First-principles data

NbPt₂ (Immm, #71), Nb-site Pb, 1 in 9; PET-MAD-S 1.6 (machine-learned potential); substitution energy E_sub 2.58 eV
NiCu₃Al (R3m, #160), (112̄0)-oriented surface, 5.2 Å film; SevenNet-l3i5 (machine-learned potential); E_surf 1.64 J m⁻²